Formula; Space group; Theory; Magnetic moment per atom [Bohr magnetons per atom]
Cu₂Zr₃As₂Te₂; P-3m1, trigonal; PBEsol; 0.00
TaSr₅KO₈; Immm, orthorhombic; r2SCAN; 0.00